Simulation summary

InPb3Al8 in #164 by DFT-LDA (remark: doubtful: the cell and its end members may not have kept one structure) -> energy of mixing from InAl2 and PbAl2 in the P-3m1 structure 6.803 meV/atom